Task: estimate the r2SCAN result for wurtzite Al0.67Sc0.33N with Zn on 4.17% of the cation sites and Ti on 4.17% of the cation sites (stress-free, one quasi-random Al28Sc16Ti2Zn2N48 cell).
Answer: static relative permittivity ε_r normal to c at constant strain 9.92 and ε_∥(0) for E ∥ c at fixed strain 14.02

Q: What does LDA give for wurtzite AlN with Sc on 41.7% of the cation sites, with the dopants filling whole columns along c (stress-free, Al28Sc20N48 cell)?
A: The static relative permittivity ε_r normal to c at constant strain is 10.29 and the ε_∥(0) for E ∥ c at fixed strain is 15.66.

Q: What does HSE06 give for wurtzite GaN with Zn on 18.8% of the cation sites and compensating vacancies on 6.25% of the N sites (stress-free, one quasi-random Ga39Zn9N45 cell) (remark: not checked against measurements)?
A: The static relative permittivity ε_r normal to c at constant strain is 9.06 and the ε_∥(0) for E ∥ c at fixed strain is 10.38.

Task: estimate the r2SCAN result for Mg-Ta co-doped wurtzite AlN with 16.7% Mg and 8.33% Ta on the cation sites ((0001) epitaxial film, -2% biaxial strain, alloy modeled by one Al36Mg8Ta4N48 SQS) (remark: not checked against measurements).
Answer: static relative permittivity ε_r normal to c at constant strain 8.25 and ε_∥(0) for E ∥ c at fixed strain 9.81

Task: estimate the r2SCAN+rVV10 result for Y-doped wurtzite Al0.67Sc0.33N with Y on 8.33% of cation sites ((0001) epitaxial film, +1% biaxial strain, alloy modeled by one Al28Sc16Y4N48 SQS) (remark: not checked against measurements).
Answer: static relative permittivity ε_r normal to c at constant strain 10.20 and ε_∥(0) for E ∥ c at fixed strain 14.85

Q: What does LDA give for Be-doped wurtzite ZnO with Be on 25% of cation sites ((0001) epitaxial film, +1% biaxial strain, alloy modeled by one Zn36Be12O48 SQS) (remark: not checked against measurements)?
A: The static relative permittivity ε_r normal to c at constant strain is 8.96 and the ε_∥(0) for E ∥ c at fixed strain is 9.87.

Task: estimate the PBEsol result for wurtzite AlN with Zn on 16.7% of the cation sites and Hf on 16.7% of the cation sites ((0001) film at 0% biaxial strain, one quasi-random Al32Zn8Hf8N48 cell) (remark: not checked against measurements).
Answer: static relative permittivity ε_r normal to c at constant strain 10.09 and ε_∥(0) for E ∥ c at fixed strain 13.92

Q: What does r2SCAN give for Ga-doped wurtzite Al0.67Sc0.33N with Ga on 16.7% of cation sites ((0001) epitaxial film, +1% biaxial strain, alloy modeled by one Al24Sc16Ga8N48 SQS) (remark: not checked against measurements)?
A: The static relative permittivity ε_r normal to c at constant strain is 9.94 and the ε_∥(0) for E ∥ c at fixed strain is 13.89.